P_Si–H complex near the Si(001)/HfO₂ interface, 0.4 Å into the Si from interface 1, the upper (001) face of Si against HfO2 | HSE06 (remark: one site in one model; includes a wider rearrangement of the stack; this method missed its lab check) | transition level above valence band of Si (0/-2) 0.72 eV
Ru(0001) (clean), band of the symmetric C-H stretch of CH3 bonded to In (2 modes per cell) at the reacting site after the step InMe3 → InMe2* + Me*, 1.0 nm² cell | r²SCAN+rVV10 (remark: such values missed their lab check in r2SCAN+rVV10; the product may have lower forms) | harmonic wavenumber (intensity-weighted mean) 3014 cm-1 | anharmonic wavenumber (Morse estimate) 2885 cm-1 | harmonic wavenumber with D in place of H 2156 cm-1
α-quartz O₂Si, Al–Zr complex (AlSi–ZrSi), charge 0, spin 1/2, about C1 symmetry, nucleus: Al with 4 O at 1.69 to 1.80 Å, part of the defect, 1.8 Å from the atom with the most spin | HSE06 (remark: HSE06, which gave the structure, may spread the hole too far; the isotropic part lacks core polarization) | principal ²⁷Al hyperfine value (smallest in size) -26.2 MHz | principal ²⁷Al hyperfine value (middle in size) -28.4 MHz | principal ²⁷Al hyperfine value (largest in size) -28.7 MHz
W (space group Im-3m), interstitial N at the ⟨100⟩ edge dislocation, Burgers vector ⟨100⟩, line along ⟨011⟩, glide plane (011), one defect per 8.9 Å of line | PBEsol | distance from N to its nearest atom (in the bulk) 1.92 Å | Löwdin charge of N (in the bulk) -0.62 e